Simulation summary

formula; system; method; remark; isotropic ¹³⁹La hyperfine coupling a [MHz]; axial ¹³⁹La hyperfine coupling b (A∥ = a + 2b) [MHz]
hexagonal lanthanum oxide; O-site F next to the O vacancy, charge -3, spin 1, on the O site with 6 La at a mean 2.73 Å and the O site with 4 La at a mean 2.39 Å, about C1 symmetry, nucleus: La with 5 O at 2.36 to 3.12 Å and 1 F at 2.94 Å, 3.84 Å from the atom with the most spin; r2SCAN on HSE06 geometries; "hardly checked against measurements for such a metal; the ground state is unsure; the orbital term is left out, and may be large; the isotropic part lacks core polarization"; 85.2; 7.32